Calculated properties

r2SCAN shifted to the HSE06 gap gives Li2PbCuF8 (Cmmm) a refractive index at 589 nm (along a) of 1.59, a refractive index at 589 nm (along b) of 1.50 and a refractive index at 589 nm (along c) of 1.58.

r2SCAN shifted to the HSE06 gap with spin–orbit coupling predicts that KIF6 (potassium hexafluoroiodate(V)) (R-3) has a refractive index at 589 nm (across c) of 1.72 and a refractive index at 589 nm (along c) of 1.74.

r2SCAN+rVV10 shifted to the HSE06 gap predicts that C12H12NaO12Yb (C2221) has a refractive index at 589 nm (along a) of 1.63, a refractive index at 589 nm (along b) of 1.69 and a refractive index at 589 nm (along c) of 1.52.

r2SCAN shifted to the HSE06 gap predicts that SrRuO4 (I41/amd) has a refractive index at 589 nm (across c) of 2.09 and a refractive index at 589 nm (along c) of 2.24.

r2SCAN shifted to the HSE06 gap gives Tl(BF4)F (P-1) a refractive index at 589 nm (at 30° from b) of 1.49, a refractive index at 589 nm (at 4° from a) of 1.52 and a refractive index at 589 nm (at 59° from c) of 1.61.

r2SCAN+U+rVV10 shifted to the HSE06 gap predicts that NaAg2CrBr6 (R3) has a refractive index at 589 nm (across c) of 2.28 and a refractive index at 589 nm (along c) of 2.25.

r2SCAN shifted to the HSE06 gap with spin–orbit coupling predicts that RbYbI3 (Pnma) has a refractive index at 589 nm (along a) of 1.92, a refractive index at 589 nm (along b) of 2.01 and a refractive index at 589 nm (along c) of 1.90.

r2SCAN+rVV10 shifted to the HSE06 gap gives C6H7NS (Pc) a refractive index at 589 nm (at 8° from c) of 1.72, a refractive index at 589 nm (along b) of 1.90 and a refractive index at 589 nm (nearly perpendicular to the bc plane) of 2.18.

r2SCAN+rVV10 shifted to the HSE06 gap predicts that gamma-gallium(II) selenide has a refractive index at 589 nm (across c) of 2.89 and a refractive index at 589 nm (along c) of 2.92. In experiments on GaSe (phase not stated), the refractive index is 2.993 (at 632.8 nm, in the basal plane) and the refractive index is 2.47 (along c, THz range).

r2SCAN shifted to the HSE06 gap with spin–orbit coupling predicts that CsBiBeS3 (P21/m) has a refractive index at 589 nm (at 10° from a) of 2.49, a refractive index at 589 nm (at 30° from c) of 3.04 and a refractive index at 589 nm (along b) of 3.09.

r2SCAN+rVV10 shifted to the HSE06 gap predicts that C12H17FN2O3 (P-1) has a refractive index at 589 nm (at 39° from c) of 1.52, a refractive index at 589 nm (at 34° from a) of 1.70 and a refractive index at 589 nm (at 36° from b) of 1.86.

r2SCAN+rVV10 shifted to the HSE06 gap gives C16H20Mo6N6NiO22 (P-1) a refractive index at 589 nm (at 34° from a) of 1.90, a refractive index at 589 nm (at 45° from b) of 2.13 and a refractive index at 589 nm (at 21° from c) of 2.22.

r2SCAN+rVV10 shifted to the HSE06 gap predicts that AcGaSe2 (P21/m) has a refractive index at 589 nm (along c) of 3.32, a refractive index at 589 nm (perpendicular to the bc plane) of 3.43 and a refractive index at 589 nm (along b) of 3.69.

r2SCAN shifted to the HSE06 gap predicts that RaAgF4 (I4/mcm) has a refractive index at 589 nm (across c) of 1.60 and a refractive index at 589 nm (along c) of 1.68.

r2SCAN shifted to the HSE06 gap gives Ag2BeSiSe4 (I-4) a refractive index at 589 nm (across c) of 2.78 and a refractive index at 589 nm (along c) of 2.71.

r2SCAN+rVV10 shifted to the HSE06 gap gives Ba2In5As5 (Pnma) a refractive index at 589 nm (along a) of 4.34, a refractive index at 589 nm (along b) of 4.13 and a refractive index at 589 nm (along c) of 4.41.